DFT results

We ran SCAN+rVV10 on Ti4C3Sb (space group C2/m, No. 12) (remark: doubtful: this method may have relaxed the cell to another structure than the given one) and found that its volume is 12.5 Å³ per atom. We ran r²SCAN on Al4Zr2TiO12 (space group R-3, No. 148) and found that its volume is 10.0 Å³ per atom.